Crystal; Symmetry; Theory; Elastic constant C13 [GPa]; Elastic constant C33 [GPa]; Elastic constant C44 [GPa]; Largest spin moment on one atom [μB]; Poisson's ratio (Hill average)
S2 Te2 Ti1 V1; P-6m2; rVV10; 19.62; 48.80; 6.19; 0.913; 0.352